First-principles data

HSE06 hybrid DFT run on LiTi2O4 (lithium titanium oxide) (C2/m) finished: calculated band gap = 1.5 eV
GW (G₀W₀@r2SCAN) run on GaCuSeS (I212121) finished: quasiparticle weight at valence top = 0.71, quasiparticle weight at conduction bottom = 0.78
r2SCAN meta-GGA run on YAgHg2F8 (yttrium silver mercury fluoride) (I422) finished: volume = 14 Å³/atom
r2SCAN meta-GGA run on Ru2LaGeN (Cmcm) finished: states at the Fermi level per eV per atom of its element (La 5d) = 0.32, states at the Fermi level per eV per atom of its element (La 4f) = 0.060, states at the Fermi level per eV per atom of its element (Ru 4d) = 0.73, states at the Fermi level per eV per atom of its element (Ge 4s) = 0.025, states at the Fermi level per eV per atom of its element (Ge 4p) = 0.14, states at the Fermi level per eV per atom of its element (N 2p) = 0.18
r2SCAN+rVV10 run on GaAl2Sb3 (gallium aluminum antimonide) (Cc) finished: volume = 29 Å³/atom
r2SCAN meta-GGA run on TiMn6Al6 (Imm2) finished: elastic constant (C11) = 259 GPa, elastic constant (C12) = 24.1 GPa, elastic constant (C13) = 24.2 GPa, elastic constant (C22) = 212 GPa, elastic constant (C23) = 51.3 GPa, elastic constant (C33) = 194 GPa
r2SCAN meta-GGA run on ordered CuSiAs0.5P1.5 (C2) finished: field gradient Vzz (Cu) = 2.19 ×10²¹ V/m², field gradient's asymmetry (Cu) = 0.59, quadrupole coupling size (Cu) = 11.7 MHz, highest NQR line (Cu) = 6.16 MHz, field gradient Vzz (Si) = 0.55 ×10²¹ V/m², field gradient's asymmetry (Si) = 0.55
r2SCAN meta-GGA run on FeNi5Pd2 (I4/mmm) finished: reflectance (450 nm) = 64 %, reflectance (550 nm) = 71 %, reflectance (633 nm) = 73 %, reflectance (650 nm) = 73 %
r2SCAN shifted to the HSE06 gap run on ZnAgAsO4 (I-4) finished: refractive index at 589 nm (across c) = 1.85, refractive index at 589 nm (along c) = 1.81
r2SCAN meta-GGA run on Sr4Ga3Al (Pmm2) finished: mean Bader basin volume (Sr) = 23.8 Å³, mean Bader basin volume (Ga) = 40.8 Å³, mean Bader basin volume (Al) = 37.0 Å³
r2SCAN meta-GGA run on intermetallic Rh3PdPt4 (I4/mmm) finished: field gradient Vzz (Pd) = -0.66 ×10²¹ V/m², field gradient's asymmetry (Pd) = 0.00, quadrupole coupling size (Pd) = 10.5 MHz, highest NQR line (Pd) = 3.14 MHz
HSE06 hybrid DFT run on Ba2Cu3ZnF14 (barium copper zinc fluoride) (C2/c) finished: calculated band gap = 2.0 eV
r2SCAN+U run on PaUO4 (I41/amd) finished: electron density of states mass = 3.5 m_e, effective density of conduction states at 300 K = 1.6e+20 per cm³, distance to the next conduction band of its spin = 0.15 eV, distance to the conduction bottom of the other spin = 0.19 eV, hole mass = 7.3 m_e, hole density of states mass = 11 m_e
r2SCAN meta-GGA run on intermetallic Pd2HfGa (Pmmn) finished: formation energy = -0.7 eV/atom
r2SCAN meta-GGA run on intermetallic Hf2TiAu (P4/mmm) finished: states at the Fermi level per eV per atom of its element (Hf 5d) = 0.99, states at the Fermi level per eV per atom of its element (Ti 3d) = 0.82, states at the Fermi level per eV per atom of its element (Au 5d) = 0.061
r2SCAN meta-GGA run on SrNiN3 (strontium nickel nitride) (C2/m) finished: electron density of states mass = 4.0 m_e, effective density of conduction states at 300 K = 2e+20 per cm³, distance to the next conduction band = 0.60 eV, hole mass = 4.6 m_e, hole density of states mass = 8.1 m_e, effective density of valence states at 300 K = 5.8e+20 per cm³
r2SCAN meta-GGA run on TaMoB2 (tantalum molybdenum boride) (Amm2) finished: field gradient Vzz (Ta) = 2.78 ×10²¹ V/m², field gradient's asymmetry (Ta) = 0.39, quadrupole coupling size (Ta) = 213 MHz, highest NQR line (Ta) = 45.0 MHz, field gradient Vzz (Mo) = -3.07 ×10²¹ V/m², field gradient's asymmetry (Mo) = 0.91
r2SCAN+U+rVV10 run on InCrVCl6 (indium chromium vanadium chloride) (P312) finished: field gradient Vzz (Cl) = -10.4 ×10²¹ V/m², field gradient's asymmetry (Cl) = 0.84, quadrupole coupling size (Cl) = 20.5 MHz, highest NQR line (Cl) = 11.4 MHz
r2SCAN meta-GGA run on intermetallic TaNb12Sn3 (Pmmm) finished: permittivity at 633 nm (ε1) = -3.1, permittivity at 633 nm (ε2) = 26
r2SCAN meta-GGA run on La8Ga2Sn (C2/m) finished: interband ε2 (3 eV) = 11, interband ε2 (5 eV) = 5.5
r2SCAN+rVV10 shifted to the HSE06 gap run on Cs2H2F (C2/m) finished: onset of direct absorption at 1 per μm = 3.59 eV, calculated onset above band gap = 0.30 eV, onset of direct absorption at 10 per μm = 4.28 eV, direct absorption at 589 nm = 0.00 per μm, efficiency of an ideal solar cell 0.5 μm thick by direct absorption = 0.7 %
r2SCAN meta-GGA run on α-Sn (Fd-3m) finished: electrons per atom (filled shells, Sn 5s) = 1.4, band centre from the Fermi level (filled shells, Sn 5s) = -7.85 eV, electrons per atom (filled shells, Sn 5p) = 2.6, band centre from the Fermi level (filled shells, Sn 5p) = -3.00 eV
r2SCAN shifted to the HSE06 gap + spin-orbit coupling run on Bi2Se2S (R3m) finished: refractive index at 589 nm (across c) = 5.31, refractive index at 589 nm (along c) = 5.10
r2SCAN meta-GGA run on intermetallic PrCuAl (P-62m) finished: electrons per atom (filled shells, Pr 5d) = 2.4, band centre from the Fermi level (filled shells, Pr 5d) = -2.09 eV, electrons per atom (filled shells, Cu 3d) = 9.7, band centre from the Fermi level (filled shells, Cu 3d) = -3.39 eV, electrons per atom (filled shells, Al 3p) = 2.4, band centre from the Fermi level (filled shells, Al 3p) = -2.29 eV
r2SCAN + spin-orbit coupling run on ordered K2AgAs0.5P0.5 (Amm2) finished: valence spin splitting = 0.00 meV, conduction spin splitting = 0.00 meV
r2SCAN meta-GGA run on GaCdON (Pca21) finished: bulk over shear modulus = 2.79, longitudinal sound speed = 5.78 km/s, transverse sound speed = 2.85 km/s, mean sound speed = 3.20 km/s, Debye temperature = 400 K, minimum lattice thermal conductivity = 1.1 W/(m K)
r2SCAN shifted to the HSE06 gap run on NaBa3PaO6 (sodium barium protactinium oxide) (R-3c) finished: onset of direct absorption at 1 per μm = 5.66 eV, calculated onset above band gap = 0.22 eV, onset of direct absorption at 10 per μm = 6.31 eV, direct absorption at 589 nm = 0.00 per μm, efficiency of an ideal solar cell 0.5 μm thick by direct absorption = 0.0 %
r2SCAN meta-GGA run on intermetallic ZrRh4Al3 (R-3m) finished: mean interband ε2 from 800 to 2500 nm = 21
r2SCAN meta-GGA run on intermetallic Y5Pt (C2/m) finished: volume = 29 Å³/atom
r2SCAN meta-GGA run on Zr6C4Sb (Cmcm) finished: states at the Fermi level per eV per atom of its element (Zr 4d) = 0.28, states at the Fermi level per eV per atom of its element (C 2p) = 0.051, states at the Fermi level per eV per atom of its element (Sb 5s) = 0.002, states at the Fermi level per eV per atom of its element (Sb 5p) = 0.13
r2SCAN meta-GGA run on cubic TiPbO3 finished: r2SCAN gap without the coupling = 1.92 eV
r2SCAN shifted to the HSE06 gap run on CaTeO3 (P21) finished: refractive index at 589 nm (nearly perpendicular to the bc plane) = 1.84, refractive index at 589 nm (at 8° from c) = 1.90, refractive index at 589 nm (along b) = 1.93